Calculated properties

We ran rev-vdW-DF2 on AlI₃ adsorbed on the CH₃CH(CH₃)O-precovered Al-terminated Al₃Ti(110) surface (3.6 CH₃CH(CH₃)O/nm²) (A = 1.4 nm²) (remark: this method missed its lab check on clean surfaces; the layer rearranges into a higher form than its reference, and a lower one may exist; an adsorbed state may be short-lived; it may split as it lands) and found that its adsorbate binding energy (negative = attractive) is -0.99 eV and its ΔΔE_ads vs. clean surface (positive = weaker binding) is 1.44 eV. When N_O near the a-HfO₂/a-SiO₂ interface (3-coordinated site (all Hf) in amorphous HfO₂, 1.3 Å away from interface 1) is calculated with HSE06 (remark: one site in one model), the total spin moment in charge state 0 is 1 μB, the distance from the N atom to its nearest bonded neighbor, Hf, in the 0 charge state is 2.138 Å, the atomic charge of N in the intrinsic atomic orbital basis, charge state 0 is -0.69 e and the largest atomic Hirshfeld spin population, on N, charge state 0 is 0.75 μB. We ran r2SCAN on HSE06 geometries on the F-N pair (F_{O}–N_{O}) in tetragonal zirconium silicate in I4₁/amd (q = -1, S = 1/2, approximate Cs symmetry) (remark: this charge is never the stable one) and found that its total fluorine spin population is 0.04 electrons, its total nitrogen spin population is 0.00 electrons, its total oxygen spin population is 0.17 electrons, its total silicon spin population is 0.02 electrons and its total zirconium spin population is 0.78 electrons. We ran one-shot HSE06 on r2SCAN+rVV10 orbitals and geometries on a free-standing ZrO₂ slab (parent phase: monoclinic P21/c, orientation: (101), cation layers: 8) (3 H₂O adsorbed on each surface per 42 Å² cell) (remark: this method missed its lab check; sensitive to the arrangement of H; the k-mesh can miss a band edge) and found that its ionisation potential from the bulk valence band maximum averaged over the two faces is 6.91 eV. When a free-standing (210) film of 8 cation layers cut from antipolar orthorhombic (Pbca) Hf0.5Zr0.5O2 (indexed on a 10.0 × 5.2 × 5.1 Å cell, Hf and Zr in alternate planes, with 3 H2O taken up on each face per 73 Å² cell) is calculated with one-shot HSE06 on r2SCAN+rVV10 orbitals and geometries (remark: not checked against measurements; sensitive to the arrangement of H; the k-mesh can miss a band edge), the electron affinity χ referenced to the bulk CBM on the side with the higher vacuum level is 1.68 eV and the χ (bulk CBM, lower-E_vac side) is 1.60 eV. We ran PBE0-D3(BJ)/SMD//B3LYP-D4 on the aqueous cleavage of the Hf-O bond of Hf(OH)3-OHf(OH)3 (a cluster model of HfO2) by H2PO4⁻ (3 further explicit waters, etchant at 1 mol/L, a path on which the metal first binds the new group) (remark: this method missed its lab check; includes the metal's uptake of water; the metal may hold too few waters; forms with a further bridge, which can be much lower, were left out) and found that its Gibbs free energy of association of the separated reactants into the reactant complex at 25 °C is -77.8 kJ/mol, its ΔG‡(TS1) vs. separated reactants (Hf–O formation, 25 °C) is -69.3 kJ/mol, its ΔG(INT) relative to isolated reactants (bond unbroken, new metal-bound group other than H₂O, T = 25 °C) is -117.7 kJ/mol, its ΔG(TS2, Hf–O cleavage + H transfer) vs. separated reactants at 25 °C is -79.9 kJ/mol and its product-complex free energy at 25 °C, referenced to the free reactants is -89.0 kJ/mol. We ran r2SCAN+rVV10//rev-vdW-DF2 on chlorine loss from adsorbed SiClCH₂CHCH₂ (SiClCH₂CHCH₂* → SiCH₂CHCH₂* + Cl*) on the Ni/Si-terminated NiSi(010) slab with bulk axes b < a < c (remark: not checked against measurements) and found that its reaction energy for separately adsorbed reactants and products is 0.01 eV. We ran rev-vdW-DF2 on the band of the symmetric N-C stretch of CH3 bonded to N (2 modes per cell) at the reacting site after the step O-H* + HfCp(NMe2)3 → O-Hf(C5H5)(NMe2)2* + HNMe2 on α-cristobalite SiO₂(101) surface with 4.9 single silanol groups per nm² (simulation cell of 1.6 nm²) (remark: such values missed their lab check in r2SCAN+rVV10; the product may have lower forms) and found that its intensity-weighted centroid of the harmonic frequencies is 921 cm-1. We ran PBEsol on isolated Ta(ads) on biaxially strained Ru(0001) (ε = −3%, compressive) (remark: the same calculation in r2SCAN+rVV10 missed its lab check on metal adatoms) and found that its energy of adsorption from the free atom (negative for stable adsorption) is -8.349 eV. We ran rev-vdW-DF2 on atomic H adsorbed on Si-terminated MnP-type RhSi(011) (axes b < a < c) precovered with 12.6 H per nm² (A = 1.58 nm²) (remark: this method missed its lab check on clean surfaces) and found that its ΔE_f (vs. H₂(g)) is 0.09 eV and its ΔΔE_ads vs. clean surface (positive = weaker binding) is 0.38 eV. We ran r2SCAN on CdSe in P63mc (wurtzite structure, in tension along [2-1-10], other stresses relaxed) and found that its dilatation at 15% applied strain in tension is -0.1 %, its dilatation at 17.5% applied strain in tension is -1.1 %, its dilatation at 20% applied strain in tension is -2.5 %, its dilatation at 21.4% applied strain in tension is -3.5 %, its dilatation at 22% applied strain in tension is -4.0 % and its dilatation at 22.5% applied strain in tension is -4.4 %. We ran PW6B95-D3(BJ)//ωB97X-D3(BJ) on the reactant complex of the gas-phase ligand exchange Cu(dmap)2 + AlCl3 → Cu(dmap)Cl + Al(dmap)Cl2 (doublet; dmap: 1-dimethylamino-2-propoxide) (remark: not checked against measurements) and found that its enthalpy change from the free reactants at 298 K is -254.2 kJ/mol.